wurtzite GaN (space group P63mc), interstitial Ni, charge +2, spin 1, about C3v symmetry, nucleus: Ga with 4 N at 1.93 to 2.01 Å, 4.07 Å from the atom with the most spin, mean of 3 alike | r2SCAN on HSE06 geometries | ⁶⁹Ga nuclear quadrupole coupling eQV_zz/h 21.9 MHz | Voronoi spin population of the atom 0.017 electrons